Simulation summary

r2SCAN gives Pt$_3$B (P6$_3$22) an electrons per atom (filled shells, Pt 5d) of 8.9, a band centre from the Fermi level (filled shells, Pt 5d) of -3.47 eV, an electrons per atom (filled shells, B 2p) of 2.5 and a band centre from the Fermi level (filled shells, B 2p) of -5.76 eV.
r2SCAN+rVV10 predicts that Ba$_3$Cu$_2$Zn$_2$As$_4$ (P-3m1) has an electrons per atom (filled shells, As 4s) of 1.8, a band centre from the Fermi level (filled shells, As 4s) of -11.00 eV, an electrons per atom (filled shells, As 4p) of 4.7 and a band centre from the Fermi level (filled shells, As 4p) of -2.86 eV.
r2SCAN+U+rVV10 predicts that CrH$_2$Cl$_6$ (C2/c) has an electrons per atom (filled shells, Cr 3d) of 4.5, a band centre from the valence band top (filled shells, Cr 3d) of -2.90 eV, an electrons per atom (filled shells, H 1s) of 0.4, a band centre from the valence band top (filled shells, H 1s) of -5.25 eV, an electrons per atom (filled shells, Cl 3p) of 5.3 and a band centre from the valence band top (filled shells, Cl 3p) of -2.12 eV.
r2SCAN gives La3MnAl3Ge2 (P-62m) an electrons per atom (filled shells, Al 3p) of 2.1, a band centre from the Fermi level (filled shells, Al 3p) of -2.71 eV, an electrons per atom (filled shells, Ge 4s) of 1.3, a band centre from the Fermi level (filled shells, Ge 4s) of -8.33 eV, an electrons per atom (filled shells, Ge 4p) of 2.9 and a band centre from the Fermi level (filled shells, Ge 4p) of -2.21 eV.
r2SCAN predicts that KCOF$_3$ (P2$_1$/c) has an electrons per atom (filled shells, F 2p) of 5.4 and a band centre from the valence band top (filled shells, F 2p) of -3.80 eV.
r2SCAN gives Sc$_2$P$_3$N$_7$ (P-42$_1$m) an electrons per atom (filled shells, Sc 3d) of 1.3, a band centre from the valence band top (filled shells, Sc 3d) of -2.59 eV, an electrons per atom (filled shells, P 3p) of 1.4, a band centre from the valence band top (filled shells, P 3p) of -6.43 eV, an electrons per atom (filled shells, N 2p) of 4.3 and a band centre from the valence band top (filled shells, N 2p) of -3.33 eV.
r2SCAN+rVV10 gives Cs$_2$OsBr$_2$F$_4$ (Fmmm) an electrons per atom (filled shells, Cs 5p) of 6.0, a band centre from the valence band top (filled shells, Cs 5p) of -8.06 eV, an electrons per atom (filled shells, Os 5d) of 5.7, a band centre from the valence band top (filled shells, Os 5d) of -3.71 eV, an electrons per atom (filled shells, Br 4p) of 5.4 and a band centre from the valence band top (filled shells, Br 4p) of -2.96 eV.
r2SCAN predicts that Y$_2$CoNiGa$_4$ (Amm2) has an electrons per atom (filled shells, Ga 4s) of 1.1, a band centre from the Fermi level (filled shells, Ga 4s) of -6.61 eV, an electrons per atom (filled shells, Ga 4p) of 2.3 and a band centre from the Fermi level (filled shells, Ga 4p) of -2.90 eV.
r2SCAN predicts that Ba2ScO4 (I4/mmm) has an electrons per atom (filled shells, Ba 5p) of 5.9, a band centre from the Fermi level (filled shells, Ba 5p) of -10.53 eV, an electrons per atom (filled shells, Sc 3d) of 1.3, a band centre from the Fermi level (filled shells, Sc 3d) of -1.99 eV, an electrons per atom (filled shells, O 2p) of 5.1 and a band centre from the Fermi level (filled shells, O 2p) of -1.35 eV.
r2SCAN+rVV10 gives NaGa(NH$_2$)$_4$ (P2$_1$/c) an electrons per atom (filled shells, Ga 4s) of 0.8, a band centre from the valence band top (filled shells, Ga 4s) of -7.11 eV, an electrons per atom (filled shells, Ga 4p) of 1.0, a band centre from the valence band top (filled shells, Ga 4p) of -2.87 eV, an electrons per atom (filled shells, N 2p) of 4.4 and a band centre from the valence band top (filled shells, N 2p) of -3.03 eV.
r2SCAN predicts that Sc$_8$CoAg$_2$ (C2/m) has an electrons per atom (filled shells, Sc 3d) of 1.9, a band centre from the Fermi level (filled shells, Sc 3d) of -1.20 eV, an electrons per atom (filled shells, Co 3d) of 7.9, a band centre from the Fermi level (filled shells, Co 3d) of -2.09 eV, an electrons per atom (filled shells, Ag 4d) of 9.7 and a band centre from the Fermi level (filled shells, Ag 4d) of -5.44 eV.
r2SCAN predicts that CaBi$_4$O$_9$ (P2/c) has an electrons per atom (filled shells, Bi 6s) of 1.4, a band centre from the valence band top (filled shells, Bi 6s) of -8.67 eV, an electrons per atom (filled shells, Bi 6p) of 1.2, a band centre from the valence band top (filled shells, Bi 6p) of -3.90 eV, an electrons per atom (filled shells, O 2p) of 5.0 and a band centre from the valence band top (filled shells, O 2p) of -2.38 eV.
r2SCAN predicts that In$_2$GeS$_4$ (C2/m) has an electrons per atom (filled shells, S 3p) of 4.6 and a band centre from the valence band top (filled shells, S 3p) of -2.99 eV.
r2SCAN+rVV10 predicts that TlInPaBr$_6$ (P-31c) has an electrons per atom (filled shells, Pa 6d) of 2.2, an electrons per atom (filled shells, Pa 5f) of 1.8, a band centre from the valence band top (filled shells, Pa 5f) of -1.23 eV, an electrons per atom (filled shells, Br 4p) of 5.3 and a band centre from the valence band top (filled shells, Br 4p) of -3.45 eV.
r2SCAN gives Na$_3$BiV$_2$O$_8$ (P2$_1$/c) an electrons per atom (filled shells, O 2p) of 4.9 and a band centre from the valence band top (filled shells, O 2p) of -2.47 eV.
r2SCAN predicts that La$_2$Pt$_2$Zn$_3$ (C2/m) has an electrons per atom (filled shells, La 5d) of 2.5, a band centre from the Fermi level (filled shells, La 5d) of -2.58 eV, an electrons per atom (filled shells, La 4f) of 0.2, a band centre from the Fermi level (filled shells, La 4f) of -2.12 eV, an electrons per atom (filled shells, Pt 5d) of 9.1 and a band centre from the Fermi level (filled shells, Pt 5d) of -3.57 eV.